compound & space group & functional & contrast of the reticle's dense line/space pattern [%] & mask ΔBF between two pitches [nm] \\
\hline
GaIr$_{2}$NaAs & P4/nmm & Meep, on r2SCAN & 97.7 & 6.7 \\
MgHgSn2As4 & I-4 & Meep, on r2SCAN with the gap of HSE06 & 93.1 & 9.4 \\
Pd$_{4}$Mn & I4/m & Meep, on r2SCAN & 94.1 & 14.4 \\
Co$_{3}$W & P$\bar{6}$m2 & Meep, on r2SCAN & 92.8 & 11.0 \\
Pd$_{4}$Gd$_{3}$Si$_{4}$ & Immm & Meep, on r2SCAN & 95.1 & 7.2 \\
In$_{2}$MgPm & P4/mmm & Meep, on r2SCAN+rVV10 & 92.2 & 15.5 \\
MgAgAs-type PbAuY & - & Meep, on r2SCAN & 94.2 & 13.4 \\
rock salt scandium monocarbide & Fm$\bar{3}$m & Meep, on r2SCAN & 97.0 & 6.3 \\
Co$_{9}$MnWV & R3m & Meep, on r2SCAN & 92.5 & 13.6 \\
Sn$_{2}$Ru & I4/mcm & Meep, on r2SCAN & 91.6 & 11.1 \\
Ni$_{4}$Sc$_{3}$Si$_{4}$ & Immm & Meep, on r2SCAN & 95.9 & 5.8 \\
Ga$_{3}$Co$_{2}$Tm & Cmcm & Meep, on r2SCAN & 93.4 & 8.3 \\
V5Ge3 & P63/mcm & Meep, on r2SCAN+rVV10 & 96.0 & 5.1 \\
dhcp praseodymium & P6$_{3}$/mmc & Meep, on r2SCAN & 95.5 & 19.3 \\
Pd$_{4}$CaGe$_{2}$ & P4$_{2}$/mnm & Meep, on r2SCAN & 97.2 & 7.2 \\
HgCaSr$_{3}$ & Cm & Meep, on r2SCAN & 95.6 & 16.6 \\
Al$_{3}$ZnHf$_{2}$ & R$\bar{3}$m & Meep, on r2SCAN & 91.9 & 10.5 \\
AgNdAs$_{2}$ & P4/nmm & Meep, on r2SCAN & 94.0 & 8.6 \\
TiMg$_{2}$Sc$_{2}$ & I4/mmm & Meep, on r2SCAN & 93.6 & 18.0 \\
Ti2WGa & P4/mmm & Meep, on r2SCAN & 91.6 & 11.3 \\
Au2InGa2 & P63/mmc & Meep, on r2SCAN & 94.0 & 14.5 \\
MgPd3As & C2/m & Meep, on r2SCAN+rVV10 & 95.6 & 7.9 \\
Ni$_{7}$Pr$_{2}$ & R$\bar{3}$m & Meep, on r2SCAN & 92.9 & 12.5 \\
In$_{3}$CuZr$_{5}$ & P$\bar{6}$2m & Meep, on r2SCAN & 94.7 & 5.7 \\
CoLaSb$_{2}$ & P4/nmm & Meep, on r2SCAN & 94.3 & 7.7 \\
BiRhMg & F$\bar{4}$3m & Meep, on r2SCAN+rVV10 & 96.4 & 5.1 \\
In$_{5}$Ag$_{2}$Mg$_{4}$ & P2/m & Meep, on r2SCAN & 95.7 & 21.1 \\
Ni$_{8}$Co$_{3}$ & C2/m & Meep, on r2SCAN & 95.6 & 7.3 \\
Fe4Al & I4/m & Meep, on r2SCAN & 98.5 & 6.0 \\
Mg$_{4}$Nd$_{3}$Ge & I4/mcm & Meep, on r2SCAN & 93.4 & 16.1 \\
BiPdSe & F-43m & Meep, on r2SCAN & 94.0 & 9.7 \\
PtCaSr$_{3}$ & Cm & Meep, on r2SCAN & 96.2 & 14.6 \\